Within r2SCAN+rVV10, initially bare Au(111), after adsorbing 4.6 F per nm² (0.87 nm² cell) (remark: from a provisional projection) is found to have a mean F-Au ICOHP (added F bonded to 3 Au, in an fcc hollow) of -0.78 eV and a mean F-Au bond order ICOBI (added F bonded to 3 Au, in an fcc hollow) of 0.11.